Calculations on CaNbRh₂(1 1 0) [P4/mmm] (slab thickness = 11.1 Å) with LDA (remark: doubtful: it includes the strain energy of another functional's geometry) yield a surface energy σ of 1.60 J/m2.

With r2SCANh, we obtain for a neutral S vacancy (site 1 of 2) in Cd8S3Se3Te2 [Pm] (32-atom cell) a calculated maximum gap around the Fermi energy of 1.883 eV and a calculated energy gap between occupied and unoccupied states of 1.883 eV.

With r2SCAN+rVV10, we obtain for a sheet of CoSeBr [Pmmn] (1 layer) a magnetic moment per atom of 0.03 μB per atom.

With TM, we obtain for Br₂GeI₂Rb₂(0 0 1) [I4/mmm] (slab thickness = 9.1 Å) an EA of 3.37 eV.